Calculated properties

GGA-PBEsol gives In₂ScGaN₄ in #8 an atomic volume of 11.5 A^3/atom.
HSE12+SOC gives CdSc₂ in #194 an atomic volume of 22.9 A^3/atom.
GGA-PBEsol gives GaNiGe in #129 an atomic volume of 14.4 A^3/atom.
mBEEF gives MoRuIrO6 in P3m1 (-0.5% biaxial strain in the (0001) plane) an atomic volume of 9.6 A^3/atom.